r2SCAN meta-GGA run on orthorhombic TiCoP (space group #62) finished: elastic constant C11 = 388 GPa, elastic constant C12 = 147 GPa, elastic constant C13 = 126 GPa, elastic constant C22 = 379 GPa, elastic constant C23 = 151 GPa, elastic constant C33 = 417 GPa
r2SCAN+U+rVV10 run on C8H16Mn3N6O16 (space group P-1) finished: N 2p orbital occupancy per atom = 3.4, normalized first moment of the occupied N 2p projected density of states about the VBM = -5.01 eV, H 1s orbital occupancy per atom = 0.4, normalized first moment of the occupied H 1s projected density of states about the VBM = -8.68 eV